First-principles data

compound, symmetry, case, method, remark, result
monoclinic HfO2, P21/c, "V_O–Nb_Hf, charge -2, spin 1/2, on the O site with 4 Hf at a mean 2.20 Å, about C1 symmetry, nucleus: O with 3 Hf at 2.03 to 2.15 Å, 3.5 Å from the atom with the most spin", HSE06, -, PAW-sphere p spin population of the atom 0.013 electrons
amorphous SiO2 surface carrying 4.1 × 10¹⁴ OH/cm², -, "band of the Si-O stretch of OH bonded to Si (mixed with the motion of the slab's own bonds; the 3rd highest in wavenumber of 3 such; one mode per cell) at the reacting site after the step O-H* + HfCl4 → O-HfCl3* + HCl, 1.5 nm² cell", rev-vdW-DF2, "one small patch, and a learned potential made the glass; the product may have lower forms", average interatomic distance in the bonds that stretch 1.636 Å